MoI4(ads) on CO-precovered Mo(110) with a CO areal density of 10.7 × 10^14 cm⁻², 1.12 nm² cell; rev-vdW-DF2 (remark: an adsorbed state may be short-lived; it may split as it lands; a ligand has nearly left the adsorbed molecule); shortest bond from adsorbate I to surface Mo 2.83 Å; longest Mo-I bond length within the adsorbate 3.25 Å